Calculated properties

* Cr₃Si₂O₇ in P-3m1: r2SCAN+U D_calc 3.06 g/cm^3, ΔE vs. competing phases 156 meV atom⁻¹
* orthorhombic ZnCu₂SiSe₄: r2SCAN+rVV10 calculated bandgap 0.9 eV [measured: band gap 2.2 eV (orthorhombic, wurtzite-derived)]